DFT results

1/2⟨111⟩ edge dislocation with an O interstitial in cubic molybdenum [Im-3m] (b = 1/2⟨111⟩, line direction ⟨112⟩, slip plane (110), defect spacing of 7.7 Å along the line) was studied in PBEsol, where its shortest interatomic distance to O at the core equals 2.05 Å, its Löwdin atomic charge of O at the dislocation core equals -0.60 e, its separation between the most favourable binding site and the centre of the dislocation core equals 1.8 Å and its excess Voronoi volume of the lowest-energy site, evaluated in the undecorated dislocation core equals 6.5 %.
An O atom (neighbours Ga at 1.80 Å (which has 4 O), Zn at 1.86 Å (4 O), Zn at 1.94 Å (4 O); 2.52 Å from the defect) at an O vacancy (charge +2; the missing O was bonded to 1 In, 1 Ga and 1 Zn; nearest metals In at 1.7 Å, Zn at 2.1 Å, Zn at 3.0 Å, Ga at 3.1 Å and Ga at 3.4 Å) in amorphous InGaZnO4 (1 eV broadening, energy scale calibrated to ZnO's measured peak) was studied in r2SCAN with half a core hole (remark: not checked against measurements; a learned potential made the glass; includes a lasting rearrangement of the glass), where its maximum cross-section σ_max of the 1st of 2 O K-edge absorption peaks equals 1.51 Mb and its O K-edge XAS peak cross-section (peak 2 of 2) equals 0.63 Mb.
An O atom (bonded to 4 In; to 3 In without the defect; 2.47 Å from the defect) at interstitial H (charge -1; as H on metal; nearest metals In at 1.9 Å, In at 1.9 Å, In at 2.6 Å, In at 2.6 Å and In at 3.8 Å) in In2O3 in the amorphous phase was studied in r²SCAN (remark: such values missed their lab check; a learned potential made the glass; usually not the lowest form at this charge), where its electric quadrupole coupling constant C_Q of the O-17 nucleus equals -2.46 MHz and its EFG asymmetry parameter η equals 0.68.
Within ωB97X-D3(BJ), gaseous ZnMe(NiPr2)⁻ (doublet, anion of: (diisopropylamido)(methyl)zinc) (remark: the ion is at best metastable) is found to have a Zn Hirshfeld charge of 0.03 e, a Hirshfeld partial charge on the methyl (Me) ligand of -0.42 e, a Hirshfeld charge on the diisopropylamido ligand of -0.61 e, an unpaired spin population on zinc from Hirshfeld analysis of 0.69, a net Hirshfeld spin population (α − β) on Me of 0.14 and a Hirshfeld spin population on the diisopropylamido ligand of 0.17.
Within r2SCAN + Landauer transport, the (10-14) boundary between twin-related grains of WC-type MoP (remark: this method missed its lab check on pure metals' clean boundaries; a lower structure may exist; may not be converged) is found to have an ASR (area-specific resistance) of 1.81 fΩ m², a R̄ of 56.9 % and a ballistic Landauer conductance per unit area of 0.3152 ×10¹⁵ S/m².
Within rev-vdW-DF2, Mo(C6H6) adsorbed on (112)-oriented, Si-terminated tetragonal MoSi2 after predeposition of 9.7 Si atoms per nm² (1.24 nm² of surface per periodic cell) (remark: the surface itself rearranges; the layer rearranges into a lower form than its reference; the layer has a lower arrangement that the search missed) is found to have a q_ads (Bader) of 0.31 e, a work function change upon adsorption, ΔΦ of -0.66 eV and a maximum harmonic vibrational wavenumber of the adsorbate of 3104 cm⁻¹.
lanthanum and niobium co-doped ZrO2, monoclinic P21/c polymorph, 6.25% and 6.25% of cation sites respectively (epitaxially strained to the (001) plane of the polar phase at +2% biaxial strain, in its own lowest-energy orientation, single Zr28La2Nb2O64 SQS) was studied in r2SCAN+rVV10, where its mean La charge state from Bader partitioning, positive for electron loss equals 2.15 e, its mean Zr charge state from Bader partitioning, positive for electron loss equals 2.68 e, its mean Nb charge state from Bader partitioning, positive for electron loss equals 2.87 e and its mean O charge state from Bader partitioning, positive for electron loss equals -1.33 e.
the dissociation of AlF(NH2) into Al(NH2) and F in the gas phase was studied in PBE0-D3(BJ)//ωB97X-D3(BJ) (remark: not checked against measurements), where its dissociation energy at 0 K equals 4.89 eV.
Hf(HI)(NH) adsorbed on Hf/N-terminated HfN(100) was studied in optB88-vdW//rev-vdW-DF2 (remark: the same calculation in rev-vdW-DF2 missed its lab check; the program warned about an electronic state; some starts fell apart, so it may be short-lived), where its E_form using solid Hf and HI, NH3 and H2 gases as references equals -1.28 eV.
Within B2GP-PLYP-D3(BJ)//ωB97X-D3(BJ), the gas-phase electron-impact dissociative ionization CF2Cl2 + e⁻ → F⁺ + CFCl2 + 2e⁻ (remark: this method's mean absolute error is over its lab check's limit) is found to have a 0 K thermochemical threshold energy of 22.15 eV.
the gas-phase dissociation Ru(CO)4(NMe3) → Ru(CO)3(NMe3) + CO was studied in B2GP-PLYP-D3(BJ)//ωB97X-D3(BJ) (remark: not checked against measurements), where its dissociation energy at 0 K equals 1.18 eV.
the third transition state in the aqueous cleavage of the Si-O bond of SiF3-OAs(OH)2 (a cluster model of arsenic-doped oxide) by HF (3 further explicit waters, etchant at 1 mol/L, associative path; at this point: H transfer) was studied in B3LYP-D4/C-PCM, where its internuclear distance of the scissile Si–O bond to the leaving group equals 1.807 Å and its magnitude of the imaginary wavenumber equals 516 cm⁻¹.